Simulation summary

## BiCN2F in Cmcm
vdW-DF3-opt1 results
remark: doubtful: it includes the strain energy of another functional's geometry
ΔH_f: -0.6 eV atom⁻¹

## LaBiIn2O6 in Pmn21, +1% equibiaxial strain in (010), other strain components zero
DFT-PBEsol results
median optical transition energy E_med: 6.188 eV
strain energy per atom: 2.320 meV/atom
mean in-plane normal stress in the tension-positive convention: 3.054 GPa

## vanadium(V) sulfide (V2S5) in P21/m
r²SCAN+D3(BJ) results
density of states N(E) averaged over approximately E_F ± 0.4 eV: 0.173 states/eV per atom

## Tl4CdHgSi2S8 in P-42m
PET-OMat-S (machine-learned potential) results
cell volume per atom: 26 Å3/atom